Calculated properties

Calculations on a parallel bilayer of MoSe2 midway between AbA BcB and AbA CaC stacking (sites lettered from the bottom, anions in capitals, doped by two symmetric gates, carriers at 300 K, atoms held fixed) with LDA (remark: not checked against measurements) yield a relative electronic free energy at a hole concentration of 3×10¹³ cm⁻² (AbA BcB stacking as reference) of 22.64 meV per unit cell, a relative electronic free energy at a hole concentration of 1×10¹³ cm⁻² (AbA BcB stacking as reference) of 21.26 meV per unit cell, a relative electronic free energy at a hole concentration of 0.3×10¹³ cm⁻² (AbA BcB stacking as reference) of 20.69 meV per unit cell, an electronic free energy relative to AbA BcB stacking with no carriers of 20.43 meV per unit cell, an electronic free energy Fel referenced to AbA BcB stacking at a sheet electron density of 0.3×10¹³ cm⁻² of 20.45 meV per unit cell and an electronic free energy Fel referenced to AbA BcB stacking at a sheet electron density of 1×10¹³ cm⁻² of 20.46 meV per unit cell.